{"compound": "BaTiO3", "space_group": "P4mm", "system": "tetragonal perovskite structure, in tension along [111], other stresses relaxed", "method": "r2SCAN", "remark": "in r2SCAN the structure is unstable, or nearly so, even before it's strained", "distance between the Ti-O neighbours that the load stretches most (at 7.5% tensile strain) [Å]": 2.321, "distance between the Ti-O neighbours that the load stretches most (at 8.1% tensile strain) [Å]": 2.340}